Calculated properties

r2SCAN predicts that the calcium iron tantalum oxide Ca<sub>2</sub>FeTaO<sub>6</sub> [P2<sub>1</sub>/m] has a G of 93 GPa and a Young's modulus E of 236 GPa. r2SCAN+rVV10 gives ordered Mg<sub>0.5</sub>Cd<sub>0.5</sub>S [P-4m2] a G of 18 GPa and a Young's modulus E of 49 GPa. r2SCAN gives ZrTaNi<sub>6</sub> intermetallic [P-6m2] a G of 90 GPa and a Young's modulus E of 237 GPa. r2SCAN predicts that SmPd2Al3 [P6/mmm, no. 191] has a G of 68 GPa and a Young's modulus E of 172 GPa. r2SCAN gives Hf<sub>4</sub>Ni<sub>3</sub>Rh intermetallic [Pmm2] a G of 33 GPa and a Young's modulus E of 93 GPa. r2SCAN gives Lu<sub>2</sub>TeO<sub>6</sub> [P4<sub>2</sub>/mnm] a G of 85 GPa and a Young's modulus E of 219 GPa. r2SCAN+rVV10 gives SrPt2Cd4 [P42/mnm] a G of 24 GPa and a Young's modulus E of 65 GPa. r2SCAN+rVV10 predicts that MgSnSb2 [I-42d] has a G of 18 GPa and a Young's modulus E of 47 GPa. r2SCAN gives HgGa<sub>4</sub>Sb<sub>4</sub>Te [R3m] a G of 29 GPa and a Young's modulus E of 73 GPa. r2SCAN gives ZrMn<sub>2</sub> intermetallic [P6<sub>3</sub>/mmc] a G of 80 GPa and a Young's modulus E of 182 GPa. r2SCAN gives FeCo<sub>4</sub>Ni<sub>7</sub> intermetallic [P4/mmm] a G of 96 GPa and a Young's modulus E of 252 GPa. r2SCAN predicts that CdIn5S8 [F-43m] has a G of 15 GPa and a Young's modulus E of 43 GPa.